Computed values

Task: estimate the LDA result for the (010) surface of Ge5Si (Imm2) (6.0 Å film, hydrogen-capped).
Answer: ionization energy 4.77 eV

Task: estimate the HSEsol result for a freestanding sheet of hafnium diselenide (HfSe2).
Answer: ionization energy 6.01 eV